Calculated properties

We ran Boltzmann equation in r²SCAN on Ag2 Sn1 Te4 Zn1 (I-4, tetragonal) (temperature: 300) and found that its mean lattice thermal conductivity at 300 K by the Boltzmann equation in r2SCAN is 1.68 W/(m K), its lattice thermal conductivity in its worst direction at 300 K by the Boltzmann equation in r2SCAN is 1.65 W/(m K), its ratio of the best direction's lattice thermal conductivity to the worst's at 300 K by the Boltzmann equation in r2SCAN is 1.07, its mean width of the phonons, as a share of their frequency, at 300 K by the Boltzmann equation in r2SCAN is 3.83 % and its share of the lattice thermal conductivity that is tunnelling between modes at 300 K by the Boltzmann equation in r2SCAN is 4.62 %.
When GaAlF6 (R-3) (temperature: 300) is calculated with Boltzmann equation in r²SCAN, the mean lattice thermal conductivity at 300 K by the Boltzmann equation in r2SCAN is 12.39 W/(m K), the lattice thermal conductivity in r2SCAN at 300 K in the worst direction is 10.9 W/(m K), the ratio of the best direction's lattice thermal conductivity to the worst's at 300 K by the Boltzmann equation in r2SCAN is 1.41, the mean width of the phonons, as a share of their frequency, at 300 K by the Boltzmann equation in r2SCAN is 1.45 % and the share of the lattice thermal conductivity that is tunnelling between modes at 300 K by the Boltzmann equation in r2SCAN is 2.91 %.
When PdBr2 (Pnnm) (temperature: 300) is calculated with Boltzmann equation in r²SCAN+rVV10 (remark: relaxed again to a volume 8% smaller than its try's), the mean lattice thermal conductivity at 300 K by the Boltzmann equation in r2SCAN is 2.64 W/(m K), the lattice thermal conductivity in its worst direction at 300 K by the Boltzmann equation in r2SCAN is 0.47 W/(m K), the ratio of the best direction's lattice thermal conductivity to the worst's at 300 K by the Boltzmann equation in r2SCAN is 14.64, the mean width of the phonons, as a share of their frequency, at 300 K by the Boltzmann equation in r2SCAN is 3.13 % and the share of the lattice thermal conductivity that is tunnelling between modes at 300 K by the Boltzmann equation in r2SCAN is 2.73 %.
When gallium vanadate (P-1, triclinic) (temperature: 300) is calculated with Boltzmann equation in r²SCAN, the mean lattice thermal conductivity at 300 K by the Boltzmann equation in r2SCAN is 4.28 W/(m K), the lattice thermal conductivity in its worst direction at 300 K by the Boltzmann equation in r2SCAN is 3.96 W/(m K), the ratio of the best direction's lattice thermal conductivity to the worst's at 300 K by the Boltzmann equation in r2SCAN is 1.20, the mean width of the phonons, as a share of their frequency, in r2SCAN at 300 K is 2.2 % and the share of the lattice thermal conductivity that is tunnelling between modes in r2SCAN at 300 K is 13 %.
We ran Boltzmann equation in r²SCAN on Ce1 Hf1 O6 Sr2 (P21/c, monoclinic) (temperature: 300) and found that its mean lattice thermal conductivity at 300 K by the Boltzmann equation in r2SCAN is 3.19 W/(m K), its lattice thermal conductivity in its worst direction at 300 K by the Boltzmann equation in r2SCAN is 3.08 W/(m K), its ratio of the best direction's lattice thermal conductivity to the worst's at 300 K by the Boltzmann equation in r2SCAN is 1.10, its mean width of the phonons, as a share of their frequency, in r2SCAN at 300 K is 3.4 % and its share of the lattice thermal conductivity that is tunnelling between modes at 300 K by the Boltzmann equation in r2SCAN is 15.67 %.
We ran Boltzmann equation in r²SCAN+rVV10 on As1 Ga1 Ge1 Te1 (R3m, rhombohedral) (temperature: 300) and found that its mean lattice thermal conductivity at 300 K by the Boltzmann equation in r2SCAN is 17.07 W/(m K), its lattice thermal conductivity in its worst direction at 300 K by the Boltzmann equation in r2SCAN is 2.27 W/(m K), its ratio of the best direction's lattice thermal conductivity to the worst's at 300 K by the Boltzmann equation in r2SCAN is 10.77, its mean width of the phonons, as a share of their frequency, at 300 K by the Boltzmann equation in r2SCAN is 0.60 % and its share of the lattice thermal conductivity that is tunnelling between modes at 300 K by the Boltzmann equation in r2SCAN is 0.15 %.
When O4 Sn1 Zr1 (P2/c, monoclinic) (temperature: 300) is calculated with Boltzmann equation in r²SCAN, the mean lattice thermal conductivity at 300 K by the Boltzmann equation in r2SCAN is 12.53 W/(m K), the lattice thermal conductivity in r2SCAN at 300 K in the worst direction is 10.3 W/(m K), the ratio of the best direction's lattice thermal conductivity to the worst's at 300 K by the Boltzmann equation in r2SCAN is 1.38, the mean width of the phonons, as a share of their frequency, at 300 K by the Boltzmann equation in r2SCAN is 1.36 % and the share of the lattice thermal conductivity that is tunnelling between modes at 300 K by the Boltzmann equation in r2SCAN is 3.08 %.
When Al1 Cu2 Ga1 O4 (C2/m, monoclinic) (temperature: 300) is calculated with Boltzmann equation in r²SCAN, the mean lattice thermal conductivity at 300 K by the Boltzmann equation in r2SCAN is 29.13 W/(m K), the lattice thermal conductivity in r2SCAN at 300 K in the worst direction is 20.1 W/(m K), the ratio of the best direction's lattice thermal conductivity to the worst's at 300 K by the Boltzmann equation in r2SCAN is 2.13, the mean width of the phonons, as a share of their frequency, at 300 K by the Boltzmann equation in r2SCAN is 1.66 % and the share of the lattice thermal conductivity that is tunnelling between modes at 300 K by the Boltzmann equation in r2SCAN is 0.96 %.